Simulation summary

r2SCAN predicts that AlCuIr (C2/m) (P = 2 GPa) has a mean atomic volume of 13.1 A^3/atom.

LAK predicts that CdMg3O6Zn2 (Cm) has an effective mass of electrons of 0.30 m_e.

PW91 gives Co3NiSi8 (Pm-3m) (-4.5% biaxial strain in the (110) plane, other dimensions held) a computed Eg of 0.00 eV.

PET-OMat-S (machine-learned potential) gives GeO4Sn (Cmmm) a bulk modulus B of 186 GPa.